Calculated properties

At the DFT (PBEsol) level, a Ta-on-Ti substitution (Ta(Ti)) (site 1 of 2) in HfWTi2O8 (No. 6) (substituted fraction x = 1/8) shows a unit-cell parameter a of 6.418 Å, a lattice constant b of 3.967 Å, a unit cell dimension c of 8.209 Å, an average distance from the dopant site to its 5 nearest neighbors of 1.939 Å and a ΔV/V (per-atom volumes) of 0.698 %.
At the PET-OMat-S (machine-learned potential) level, CaMg2CdN2I2 (Cmm2) shows a ΔH_f of -0.65 eV atom⁻¹.
According to r2SCAN meta-GGA, B2 BeCo has a unit-cell parameter a of 2.574 Å. In experiments on it, a = 2.611 Å (CsCl type (B2)).
At the DFT-LDA level, a 2D form of Ge2BiSb3Te8 (No. 6) (1-layer slab) (remark: doubtful) shows an ionisation energy of 5.16 eV.
According to HSE06@PBE, a 2D form of HgGeCl6 has an electron affinity (EA) of 4.63 eV.
According to DFT-LDA, a 2D form of CaCdBr4 (No. 12) (1-layer slab) has a calculated energy gap of 3.18 eV.
According to rev-vdW-DF2, a W-on-Nb substitution (W(Nb)) in TaNbC2 (No. 166) (substituted fraction x = 1/7) has a N(E) within ~0.4 eV of E_F of 0.344 states/eV per atom.
According to DFT (PBEsol), a neutral interstitial B atom (B(i)) in Ti2NO (No. 166) (28-atom supercell, referenced to the pure elements) has an E_form of 3.19 eV.
According to WC, the (001) surface of AlPO4 (P21) (4.5 Å film) (remark: doubtful: it includes the strain energy of another functional's geometry) has a γ_surf of 0.43 J m⁻².
According to DFT-LDA, the (010) surface of FeCoNi (Imm2) (3.5 Å film) has a mean distance to the closest neighbouring atom of 2.357 Å, a film thickness measured between the outermost atomic centers of 1.670 Å and a minimum interatomic distance of 2.353 Å.
According to DFT-LDA, hcp Sc has a N(E) within ~0.2 eV of E_F of 1.881 states/eV per atom and an average electron speed at the Fermi level of 2.450 10⁵ m/s.
According to DFT (PBEsol), Nb5Te4(001) surface (No. 87) (film thickness 3.6 Å) has a mean distance to the closest neighbouring atom of 2.699 Å, a film thickness measured between the outermost atomic centers of 2.979 Å and a minimum interatomic distance of 2.658 Å.
According to GLLB-SC, a 2D form of As4S3Se3 (No. 8) (2L) has a calculated smallest direct gap of 1.528 eV.
According to DFT (PBEsol), the (010) surface of Sn2STe (Cm) (4.3 Å film) has an electron affinity (EA) of 3.69 eV.
According to SevenNet-0 (machine-learned potential), a neutral Te interstitial in BaZrTe6 (Amm2) (32-atom cell, from the pure elements) (remark: doubtful: it includes the strain energy of another functional's geometry) has an E_form of 1.54 eV.
At the PET-OMat-S (machine-learned potential) level, GaAlP2(11-20) surface (No. 156) (film thickness 7.8 Å) shows a γ_surf of 0.73 J m⁻².